bare monoclinic ZrO2(-111), surface Zr atom (bonded to 6 O, and to N of the adsorbate; 0.9 Å below the adsorbate-free surface's top heavy atom; one of 3 alike) beside the adsorbed product of the step Hf(NMe2)4 → Hf(NMe2)3* + NMe2*, coverage 0.75 per nm²
functional: HSE06 ΔSCF on r2SCAN+rVV10 geometries
remark: its lab check passed, but had no case like this; the product may have lower forms; less sure for a transition metal in a compound
Zr 3d5/2 relative binding energy (substrate line set to zero): -0.12 eV